Crystal & Symmetry & Case & Functional & Remark & Result & measured \\
\hline
a-In–Ga–Zn–O with cation ratio In:Ga:Zn = 2:3:1 & - & O atom (neighbours Ga at 1.85 Å (which has 4 O), Ga at 2.00 Å (5 O), In at 2.10 Å (6 O)), non-defective cell, melt-quench realization 8, spectrum broadened by 1 eV, photon energies calibrated using the experimental ZnO peak & LAK with a full core hole on r²SCAN geometries & such values missed their lab check; a learned potential made the glass & rising-edge energy at 0.25 Mb in the O K-edge absorption spectrum 532.01 eV; O K-edge XAS centroid (528–548 eV) 538.79 eV; position of the 1st of 2 absorption peaks at the O K edge 534.4 eV; O K-edge XAS peak position (peak 2 of 2) 541.0 eV & - \\
Hf$_{0.5}$Zr$_{0.5}$O$_2$ (polar orthorhombic, No. 29) doped with Ba and Ta on 6.25% and 12.5% of the cation sites respectively & - & cell relaxed to zero stress, single Hf$_{13}$Zr$_{13}$Ta$_4$Ba$_2$O$_{64}$ SQS, all units switched together via the tetragonal structure & r²SCAN+rVV10 & not checked against measurements & ΔE$_{sw}$ (switching barrier) 41.8 meV per formula unit; ΔE(reversed − initial), same dopant site occupancy -16.9 meV per formula unit; c-axis spontaneous polarization, half the polarization change on switching 53.2 μC/cm² & - \\
cubic C & Fd$\bar{3}$m & lithium interstitial at the Lomer edge dislocation, Burgers vector 1/2⟨110⟩, line along ⟨110⟩, glide plane (001), core structure: 5/7 ring, one defect per 10.1 Å of line & r2SCAN & this method missed its lab check in Si; the crystal between the cell's cores is strongly sheared & binding energy to the dislocation (positive = attractive) at a Fermi level 0.05 eV above the VBM 3.40 eV; binding energy to the dislocation (positive = attractive) at a Fermi level 3.5 eV above the VBM 6.06 eV & - \\
single-layer PtS$_2$ stacked on polar single-layer Al$_2$Te$_3$ with the α-In$_2$Se$_3$ structure & - & 2×2/√3×√3 stacking, 30° rotation, mismatch taken up by the polar layer, its sixfold-coordinated side facing PtS$_2$ and its dipole pointing away & optB86b-vdW & not checked against measurements & valence-band maximum (VBM) vs. vacuum above the slab -5.906 eV; E$_{CBM}$ − E$_{vac}$ (top side) -5.038 eV & - \\
SiO$_2$(101) (α-cristobalite, 4.9 single silanols/nm²) & - & reaction O-Mg(C5H5)* + N2H4 → O-Mg(NHNH2)* + CpH (co-reactant's ligand exchange; following O-H* + MgCp2 → O-Mg(C5H5)* + CpH; the grafted Mg is bonded to one O and one OH of the surface), computational cell spanning 1.63 nm^2 & transition-state theory on HSE06-D3(BJ)//r²SCAN+rVV10 with a ωB97M-V cluster correction & r2SCAN+rVV10 missed its lab check on barriers; a lower path may exist & log10(r/s⁻¹) per free site from the gas at 1 Torr and 200 °C -1.3; log10(r/s⁻¹) per free site from the gas at 1 Torr and 300 °C -0.8; log10(r/s⁻¹) per free site from the gas at 1 Torr and 400 °C -0.5; log10(k$_f$/s⁻¹) at 100 °C starting from the adsorbed pre-reaction complex -4.4; log10(k$_f$/s⁻¹) at 200 °C starting from the adsorbed pre-reaction complex -0.9; log10(k$_f$/s⁻¹) at 300 °C starting from the adsorbed pre-reaction complex 1.4 & - \\
amorphous Ga-Zn-O with Ga:Zn = 2:1 & - & O atom (neighbours Ga at 1.84 Å (which has 4 O), Ga at 1.85 Å (4 O), Ga at 2.10 Å (4 O); 2.41 Å from the defect) at interstitial H (charge -1; as H on metal; nearest metals Ga at 1.6 Å, Zn at 1.8 Å, Ga at 2.9 Å, Ga at 3.2 Å and Zn at 3.2 Å) & r²SCAN ΔSCF & not checked against measurements; a learned potential made the glass; usually not the lowest form at this charge; without the cell's charged background, about 0.2 eV higher per unit of positive charge & oxygen 1s core-level binding energy minus its mean value in the film without defects -0.26 eV & - \\
wurtzite AlN & P63mc & B on Al's site next to O on N's site, charge 0, spin 1/2, about Cs symmetry, nucleus: Al with 4 N at 1.87 to 1.90 Å, 4.82 Å from the atom with the most spin, mean of 2 alike & r²SCAN on HSE06 geometries & - & aluminum-27 nuclear quadrupole coupling eQV_zz/h 2.21 MHz; N↑ − N↓ in the atom's Voronoi cell 0.005 electrons & - \\
ZnSe & - & substitutional Sb on the Se site, q = -1 & r2SCAN & - & antimony–zinc distance for the 4 closest zinc neighbors 2.51 Å; Sb–Zn stretching force constant for the 4 nearest Zn neighbors 7.1 eV/Å² & - \\
dissociation of adsorbed Rh(CH$_2$CHCH$_2$)(CO)$_2$ into adsorbed Rh(CH$_2$CHCH)(CO)$_2$ and H on Rh(100) & - & - & RPBE//rev-vdW-DF2 & this method puts whole depositions too far uphill & reaction energy relative to isolated adsorbed species, without coadsorbate interactions -0.13 eV & - \\
NO at the S site of a free-standing CdI2-type (1T) SnS$_2$ monolayer & - & - & HSE06 & the same atoms are lower as another defect; such values missed their lab check & charge-state transition level (1+/0) referenced to the VBM 0.73 eV; charge-state transition level (1+/0) under the CBM 1.79 eV; defect level ε(+1/0) with respect to the vacuum level -6.71 eV & - \\
trigonal Al$_3$Ni$_2$ & P$\bar{3}$m1 & substitutional Pt on the Al site, energetically preferred site among the inequivalent ones & RPBE on r²SCAN geometries & not checked against measurements & solution energy of Pt relative to bulk Pt and bulk Al 0.41 eV & - \\
hexagonal Co & P6$_3$/mmc & (10$\bar{1}$2) surface, unreconstructed stepped surface, (10$\bar{1}$1) terraces with closely spaced top two planes, PBEsol minimum-energy edge termination with 7-fold coordinated Co as its least coordinated atom & LDA on rescaled PBEsol geometries & not checked against measurements & work function φ 4.90 eV & Co (phase not stated): work function = 5 eV (clean surface in vacuum) \\
a-In–Ga–Zn–O with cation ratio In:Ga:Zn = 1:4:1 & - & O atom (bonded to 1 Ga and 2 Zn; 3.67 Å from the defect) at interstitial H (charge +1; as a hydroxyl; nearest metals Zn at 2.5 Å, Ga at 2.5 Å, Ga at 2.6 Å, Zn at 2.6 Å and Ga at 2.7 Å) & r2SCAN & not checked against measurements; a learned potential made the glass; without the cell's charged background, about 0.2 eV higher per unit of positive charge; with the core hole its sign may differ & O 1s binding energy shift without final-state effects, relative to the O average in the defect-free film -0.57 eV; ΔE$_B$(O 1s, initial state) with respect to the same site in the defect-free cell 0.10 eV & - \\
Ge & - & C–Bi defect pair ($\mathrm{C_{Ge}}$–$\mathrm{Bi_{Ge}}$), total magnetization (μB): 1 for q = 0, 0 for q = -1 & r²SCAN + one-dimensional multiphonon theory with HSE06 coupling & one charge would lose its carrier to a band; from an extrapolated curve; other routes probably dominate; such values missed their lab check badly, and real capture can be far faster & hole-capture cross section of the -1 charge state at 300 K, direct multiphonon process 1.3e-16 cm² & - \\
hexagonal La$_2$O$_3$ & - & N–Ge defect pair ($\mathrm{N_{O}}$–$\mathrm{Ge_{La}}$), charge 0, on the O site with 4 La at 2.37 to 2.45 Å, atom: Ge with 1 N at 1.80 Å and 3 O at 1.81 to 1.87 Å, part of the defect & r²SCAN ΔSCF & such values missed their lab check & Ge 2p XPS chemical shift vs. Ge on the La site (q = +1) -0.78 eV; Ge 2p initial-state CLS vs. Ge_La (q = +1) -0.54 eV; final-state screening term in ΔE$_B$(Ge 2p) relative to Ge_La(q = +1) -0.24 eV & - \\
InP & F-43m & ordered alloy with Sn on 1 of 8 In sites, neutral In7SnP8 cell of symmetry F-43m, in shear on (111) along [11-2], other stresses relaxed & RPBE & not checked against measurements; another distortion may set in much earlier; earlier instabilities weren't tested & τ$_{ideal}$ (true shear stress, first peak) 3.41 GPa; γ$_{eng}$ at τ$_{peak}$ 45.5 %; relative change in theoretical shear strength compared with the undoped material -22.7 % & - \\